Simulation summary

MS0 gives Fe7Sn (I4/mmm) (remark: doubtful: it includes the strain energy of another functional's geometry) a ΔEf of 0.0 eV atom⁻¹.